{"compound": "CoSi2(111) without adsorbates, its outer trilayer consisting of one Co plane between two Si planes", "system": "surface Co atom (bonded to 7 Si, and to Ta of the adsorbate; 0.3 Å below the adsorbate-free surface's top heavy atom) beside intact adsorbed TaCl5, adsorption density 0.91 nm⁻²", "method": "PBEsol ΔSCF on r²SCAN+rVV10 geometries", "remark": "its lab check passed, but had no case like this; at best metastable, as a reacted form is lower", "Co 2p3/2 chemical shift referenced to the substrate's own Co 2p3/2 line [eV]": 0.17}
{"compound": "bare Co(0001) slab", "system": "surface Co atom (bonded to 9 Co, and to 2 C and Co of the adsorbate; 0.3 Å above the adsorbate-free surface's top heavy atom) beside reacted CoCp2 (split into C10H8Co (on Co) and 2 × H (on Co)), adsorption density 1.19 nm⁻²", "method": "PBEsol ΔSCF on r²SCAN+rVV10 geometries", "remark": "its lab check passed, but had no case like this; other products may be lower; about the mean of a spin-split line", "Co 2p3/2 chemical shift referenced to the substrate's own Co 2p3/2 line [eV]": -0.25}